First-principles data

r²SCAN on HSE06 geometries predicts that interstitial H next to interstitial O in cubic Y2O3 (Ia-3) (charge 0, spin 1/2, about C1 symmetry, nucleus: Y with 6 O at 2.25 to 2.30 Å, 4.18 Å from the atom with the most spin) (remark: this charge is never the stable one; the isotropic part lacks core polarization) has a ⁸⁹Y Fermi contact coupling a_iso of -4.15 MHz and an A_dip(⁸⁹Y) (A∥ = A_iso + 2A_dip) of -1.88 MHz.

r²SCAN ΔSCF on r²SCAN+rVV10 geometries gives a surface Ti atom (bonded to 3 N, and to O of the adsorbate; level with the adsorbate-free surface's top heavy atom; one of 6 alike) beside reacted RuO4 (split into Ru (on Ti) and 4 × O (on Ti)) on bare TiN(111), ending in Ti (at a coverage of 1.08/nm²) (remark: its lab check passed, but had no case like this; other products may be lower) a Ti 2p3/2 binding energy shift relative to the substrate peak of -0.24 eV, a Ti 2p3/2 core-level shift excluding final-state screening, relative to the same line of the substrate of -0.26 eV and a final-state contribution to the Ti 2p3/2 core-level shift relative to the substrate peak of 0.02 eV.